Calculated properties

CsLiSO4 [P31c] by r²SCAN0 → calculated VBM–CBM gap 8.41 eV
orthorhombic Pb2ZnF6 [Cmce] by HSE06 → calculated VBM–CBM gap 6.03 eV
tetragonal KLiZnSe2 [I-4m2] by GW (G0W0@r²SCAN) → calculated VBM–CBM gap 3.56 eV
Cl [Cmce] by HSE06 → calculated VBM–CBM gap 3.80 eV